* o-HfO₂ (Pca2₁, No. 29), complex formed by H in an interstitial position and Y replacing Hf, charge +1, spin 1/2, about C1 symmetry, nucleus: Y with 8 O at 2.14 to 3.06 Å and 1 H at 2.75 Å, part of the defect, 2.39 Å from the atom with the most spin: PBEsol on HSE06 geometries (remark: the electron may be partly the host's own) atomic spin population (Voronoi partitioning) -0.001 electrons
* 4H-SiC (P63mc), vanadium (V, which isn't a vacancy) on Si's site, 4H polytype, charge -1, spin 1, on the quasi-cubic site of Si, about C3v symmetry, nucleus: Si with 4 C at 1.85 to 1.91 Å, 3.14 Å from the atom with the most spin, mean of 3 alike: PBEsol on HSE06 geometries atomic spin population (Voronoi partitioning) 0.011 electrons